Computed values

Compound	Case	Theory	Remark	Result
Ru substituting for Co at the Σ3 (112)[1-10] symmetric tilt grain boundary in fluorite CoSi2	one solute atom per 1.04 nm²	DFT-PBEsol	not checked against measurements	ΔE$_{seg}$ for the lowest-energy segregation site, bulk CoSi$_2$ substitutional reference (negative = attractive) -0.95 eV
W on an interfacial Si site (coincidence interface, Si-terminated CoSi$_2$(111) / Ru(0001))	substitutional Si site, distance to interface 2.5 Å, area per solute atom 0.86 nm², surface unit cell ratio 7:13, rotation angle 5.2°, Ru strain 2% and 2%	DFT (r2SCAN)	not checked against measurements; an idealized interface, with no sites tried inside the Ru	segregation energy relative to a substitutional site in bulk CoSi$_2$ (negative = favorable segregation) 0.21 eV